First-principles data

## gas-phase reaction Se(OH) → Se + OH
a collision-limit estimate on PBE0-D3(BJ) results
remark: not checked against measurements
maximum possible log10 k∞ at 200 °C, k∞ in s⁻¹: -14.6
maximum possible log10 k∞ at 300 °C, k∞ in s⁻¹: -9.3
maximum possible log10 k∞ at 400 °C, k∞ in s⁻¹: -5.6

## gas-phase reaction YCl2(hmds) → YCl2 + hmds, hmds: bis(trimethylsilyl)amido
a collision-limit estimate on CCSD(T)//PBE0-D3(BJ) results
remark: not checked against measurements
maximum possible log10 k∞ at 200 °C, k∞ in s⁻¹: -35.2
maximum possible log10 k∞ at 300 °C, k∞ in s⁻¹: -25.3
maximum possible log10 k∞ at 400 °C, k∞ in s⁻¹: -18.3

## gas-phase reaction CuCp2 → CuCp + Cp
a collision-limit estimate on ωB97M-V//PBE0-D3(BJ) results
remark: not checked against measurements
maximum possible log10 k∞ at 200 °C, k∞ in s⁻¹: -2.2
maximum possible log10 k∞ at 300 °C, k∞ in s⁻¹: 1.4
maximum possible log10 k∞ at 400 °C, k∞ in s⁻¹: 3.9

## gas-phase reaction ZnCl(dmae) → ZnCl + dmae, dmae: 2-dimethylaminoethoxo
a collision-limit estimate on PBE0-D3(BJ) results
remark: not checked against measurements
maximum possible log10 k∞ at 200 °C, k∞ in s⁻¹: -22.9
maximum possible log10 k∞ at 300 °C, k∞ in s⁻¹: -15.5
maximum possible log10 k∞ at 400 °C, k∞ in s⁻¹: -10.4